Ga9NAs8 (P31m), neutral Ga vacancy (site 4 of 4), 36-atom cell, from the pure elements
functional: r2SCAN+D3(BJ)-ATM
remark: doubtful
formation enthalpy: 3.23 eV

Ca3TaO6 (R-3), V_Ta⁰ (site 2 of 2), 40-atom supercell, elemental reference states
functional: GGA-PBEsol
formation enthalpy: 10.92 eV